Computed values

Task: estimate the MACE-MPA-0 (machine-learned potential) result for Mg2CaBN3 (space group #194) ((0001) biaxial strain, ε = -1%).
Answer: volume 14 Å³ per atom